Computed values

With transition-state theory on optB88-vdW//r2SCAN+rVV10, we obtain for Mo(C6H6)2 adsorbed on a-SiO2 with an OH site density of 4.1 sites/nm² (1.45 nm² cell) (remark: not checked against measurements; a structure isn't fully relaxed; one patch of a glass that a learned potential made; the slab has a lower form) an activation energy for molecular desorption from the Arrhenius equation at 250 °C of 1.07 eV, a log10 of the rate coefficient for molecular desorption in s⁻¹ at 150 °C of 4.0, a log10 of the rate coefficient for molecular desorption in s⁻¹ at 250 °C of 6.5, a log10 of the rate coefficient for molecular desorption in s⁻¹ at 350 °C of 8.1 and a log10 of the rate coefficient for molecular desorption in s⁻¹ at 450 °C of 9.3.
With r2SCAN+rVV10, we obtain for the reaction SiH2CH3* → SiH(CH3)* + H* (decomposition of an adsorbed fragment; the group's H moves to a surface Si atom that is three or more bonds from its site, and its Si atom bonds to a surface Ge atom that is two bonds from its site) at the two atoms of one dimer (Si-SiH2CH3 and Si-H) on otherwise bare Si0.5Ge0.5(001)-2×1 surface, biaxially strained by −2.0% to match the in-plane lattice of Si (2.36 nm² cell) (remark: not checked against measurements; one random arrangement of the alloy) a ΔE_r to the product at the lowest-energy site found of -0.69 eV.
With rev-vdW-DF2, we obtain for In-doped Al(111) (one substitutional dopant, site 2.4 Å below the surface) an In z-coordinate relative to the top atoms of the clean slab (positive towards vacuum) of -2.29 angstrom, a shift of In from its lattice site of 0.10 angstrom, a minimum In–Al interatomic distance of 2.91 angstrom, a Bader effective charge of In of -0.62 e and a maximum host-atom displacement of 0.18 angstrom.
With DFT (r2SCAN), we obtain for an O atom (bonded to 3 In and 1 Zn; 3.17 Å from the defect) at an O vacancy holding two H (charge 0; as two H on metals; the missing O was bonded to 3 In and 1 Zn; nearest metals In at 2.1 Å, Zn at 2.1 Å, In at 2.2 Å, In at 2.6 Å and Zn at 2.9 Å) in amorphous In-Zn mixed oxide with a molar In-to-Zn ratio of 1:3 (remark: not checked against measurements; a learned potential made the glass; with the core hole its sign may differ) an initial-state O 1s binding energy relative to the average for oxygen in the defect-free film of -0.15 eV and an initial-state oxygen 1s core-electron binding energy minus that of the same atom without the defect of -0.06 eV.
Calculations on CH3C(CH)CH2* dissociation to CH3C(CH)CH* + H* at the (110) surface of tungsten with r2SCAN+rVV10//rev-vdW-DF2 (remark: not checked against measurements) yield a ΔE_r (each adsorbed species calculated separately) of -0.64 eV.
With scalar-relativistic r2SCAN, we obtain for an isolated neutral N–P atom pair (lowest electronic state found, spin-unrestricted) a number of excess majority-spin electrons at a distance of 0.1 Å of 4, a number of excess majority-spin electrons at a distance of 0.125 Å of 2, a number of excess majority-spin electrons at a distance of 0.15 Å of 2, a number of excess majority-spin electrons at a distance of 0.2 Å of 2, a number of excess majority-spin electrons at a distance of 0.25 Å of 2 and a number of excess majority-spin electrons at a distance of 0.3 Å of 2.
Calculations on a Ga atom (bonded to 4 O; 3.87 Å from the defect) at an O vacancy (charge +2; the missing O was bonded to 2 Ga and 2 Zn; nearest metals Ga at 2.1 Å, Zn at 2.4 Å, Zn at 2.8 Å, Ga at 3.0 Å and Zn at 3.4 Å) in amorphous Ga-Zn mixed oxide with a molar Ga-to-Zn ratio of 1:2 with DFT (r2SCAN) (remark: not checked against measurements; a learned potential made the glass; includes a lasting rearrangement of the glass; without the cell's charged background, about 0.2 eV higher per unit of positive charge; with the core hole its sign may differ) yield an initial-state Ga 1s binding energy relative to the average for gallium in the defect-free film of 0.15 eV and an initial-state gallium 1s core-electron binding energy minus that of the same atom without the defect of 0.05 eV.
With ωB97M-V//ωB97X-D3(BJ), we obtain for the gas-phase dissociative ionization e⁻ + SnCl2(thf) → SnCl2 + THF⁺ + 2 e⁻ (thf: tetrahydrofuran) (remark: not checked against measurements) a thermodynamic energy threshold E_thr at 0 K of 10.12 eV.
With ωB97M-V//ωB97X-D3(BJ), we obtain for the gas-phase dissociation PtMe2(cod)⁺ → PtMe(cod)⁺ + CH3 (cod: 1,5-cyclooctadiene) (remark: not checked against measurements) a ΔE of dissociation at 0 K of 1.36 eV.
Calculations on an O atom (neighbours Zn at 1.99 Å (which has 4 O), In at 2.06 Å (5 O), In at 2.18 Å (6 O); 2.84 Å from the defect) at an O vacancy holding one H (charge -1; as H on metal; the missing O was bonded to 2 In and 2 Zn; nearest metals Zn at 1.5 Å, In at 2.1 Å, In at 2.2 Å, Zn at 2.4 Å and In at 3.4 Å) in amorphous oxide with a metal composition of In:Ga:Zn = 2:1:1 with DFT (r2SCAN) (remark: not checked against measurements; a learned potential made the glass; it may ionize in a larger cell; metals trap two of the electrons, and in HSE06 such forms are almost never as stable as charge +1; without the cell's charged background, about 0.2 eV higher per unit of positive charge; with the core hole its sign may differ) yield an initial-state O 1s binding energy relative to the average for oxygen in the defect-free film of -0.63 eV and an initial-state oxygen 1s core-electron binding energy minus that of the same atom without the defect of -0.52 eV.
Calculations on an ordered monolayer of the thiol C2H6S (R-SH → RS* + H*, R = ethyl, H* on a surface anion) on pristine m-HfO2(-111) (2.29 molecules per nm², 1 per cell) with optB88-vdW on rev-vdW-DF2 geometries (remark: not checked against measurements) yield a ΔE_rxn per molecule (vs uncoated surface + gas, negative if favourable) of -1.69 eV.
With DFT (PBEsol), we obtain for HfO2:(Ta,N) in the polar Pca2₁ phase, 12.5% cation-site Ta and 6.25% anion-site N (stress-free, one quasi-random Hf28Ta4O60N4 cell) (remark: not checked against measurements) an a of 5.216 angstrom, a cell length b of 4.999 angstrom and a c-axis length of 5.035 angstrom.
With PBEsol ΔSCF on r2SCAN+rVV10 geometries, we obtain for a surface Mo atom (bonded to O, H and 10 Mo; 1.1 Å below the adsorbate-free surface's top heavy atom) beside intact adsorbed B2H6 on p(2×1)-O/Mo(110) (0.5 ML, threefold hollow) (coverage 0.89 per nm²) (remark: its lab check passed, but had no case like this; at best metastable, as a reacted form is lower) a binding energy of the Mo 3d5/2 photoemission line (zero at the Fermi level, calibrated using one measured line) of 228.01 eV and a ΔE_B(Mo 3d5/2) relative to the substrate line of 0.11 eV.
With rev-vdW-DF2, we obtain for HCHO adsorbed on the ScSi (010) face terminated by scandium and silicon (c axis shortest, b axis longest) (remark: this method missed its lab check) a binding energy to the surface (negative if bound) of -2.14 eV and a formation energy w.r.t. CH4(g) + H2O(g) + H2(g) of 0.19 eV.
With r2SCAN+rVV10, we obtain for ZrO2 + 9.38 at.% Zn (cation basis), orthorhombic Pbca, antipolar, with 4.69% of O sites empty to balance the dopant charge (stress-free, one quasi-random Zr29Zn3O61 cell) an average Bader charge of Zn of 1.37 e, an average Bader charge of Zr of 2.68 e and an average Bader charge of O of -1.34 e.
Calculations on a complex of a monovacancy and oxygen in an interstitial position in Si (elemental silicon) (charge -1, spin 1/2, about C2v symmetry, nucleus: Si with 4 Si at 2.36 to 2.38 Å, 2.38 Å from the atom with the most spin, mean of 2 alike) with PBEsol on HSE06 geometries yield a Voronoi atomic spin population ρ of 0.041 electrons.
Calculations on the NH3-promoted aqueous hydrolysis of the Si-Si bond of Si(SiH3)2(OH)-SiH3 (Si cluster model) (3 further explicit waters, etchant at 1 mol/L, associative path) with PBE0-D3(BJ)/SMD//B3LYP-D4 (remark: this method missed its lab check) yield a reactant-complex free energy at 25 °C, referenced to the free reactants of 8.0 kJ mol⁻¹, a first transition-state free energy with respect to infinitely separated reactants (silicon–oxygen bond formation and hydrogen transfer, 25 °C) of 62.4 kJ mol⁻¹, a G_rel of the 1st intermediate (adduct, T = 25 °C, referenced to separated reactants) of 51.7 kJ mol⁻¹, a G_rel of intermediate 2 after bond scission and attachment of a new group to the center (25 °C, reference: separated reactants) of 40.1 kJ mol⁻¹, a ΔG(separated reactants → H-transfer TS3) at 25 °C of 38.1 kJ mol⁻¹ and a Gibbs free energy change from the separated reactants to the product complex at 25 °C of -55.0 kJ mol⁻¹.
With LAK on r2SCAN geometries, we obtain for a Zn atom (bonded to 4 O at 1.89 to 2.14 Å) in low-density a-InGaZnO4 (ρ = 5.24 g/cm³) (defect-free, quenched sample 6) (remark: such values missed their lab check; a learned potential made the glass) a ⁶⁷Zn quadrupole coupling constant (C_Q) of 26.8 MHz.
With ωB97X-D3(BJ), we obtain for vapor-phase SiCl2 insertion into a bond of SiH2Cl2 producing SiHCl2SiHCl2 an activation entropy at 298 K and 1 bar relative to the separated reactants on the singlet surface of -160.6 J/(mol K) and a ZPE contribution to ΔH‡ relative to the separated reactants on the singlet surface of -2.5 kJ mol⁻¹.
Calculations on tetragonal Ni2ZrSi2 (I4/mmm) with LAK (remark: not checked against measurements) yield a spin-summed Fermi surface area of 31.3 Å⁻², a ⟨v_F⟩ of 5.54 ×10⁵ m/s and a density of states at the Fermi level of 0.519 states/(eV atom).
With r2SCAN+rVV10, we obtain for Hf0.5Zr0.5O2 + 3.12 at.% Ca (cation basis), orthorhombic Pbca, antipolar, with 1.56% of O sites empty to balance the dopant charge (clamped to the polar phase's (001) plane at -1% biaxial strain, in its own lowest orientation, one quasi-random Zr16Hf15CaO63 cell) a CN_eff(O) of 3.4 and an average length of bonds to O of 2.133 angstrom.
Calculations on one Cl2 molecule in Si4O5N2 with an amorphous structure (at one cell's bottleneck, in a ring of 8 Si, 2 N and 6 O atoms, centred 1.82 Å from the nearest atom of the undisturbed glass, closest contact Cl to O 2.64 Å) with PBE0-D3(BJ) on r2SCAN+rVV10 geometries (remark: not checked against measurements; a learned potential made the glass; for the intact gas, which may also react with the glass) yield a permeation energy barrier ΔE_perm (top of the easiest pathway through the glass, with the free gas as zero) of 1.88 eV and a diffusion activation energy E_D (maximum along the most favourable pathway through the glass, measured from the most stable site) of 1.82 eV.
With transition-state theory on r2SCAN+rVV10, we obtain for the reaction Ru(C5H5)(C5H4)* + H2 → RuH(C5H4)* + CpH on Cu2O(100) with 5.6 bridging OH per nm² (a model of copper's native oxide), carrying the product of RuCp2 → C10H9Ru* + H* (by C-H scission, and then H2O leaves to the gas, taking the surface's OH with it) (1.43 nm² cell, gas at 10 Pa) (remark: not checked against measurements; the precursor's own reaction is doubtful) a log10 of the desorption rate constant of the gaseous product in s⁻¹ at 250 °C of 7.3 and a log10 of the reaction probability at 250 °C of -21.2.
With ωB97M-V//ωB97X-D3(BJ), we obtain for the dissociative attachment process e + IF5 → F + IF4⁻ in the gas phase (remark: not checked against measurements) a thermodynamic energy threshold E_thr at 0 K of -1.01 eV.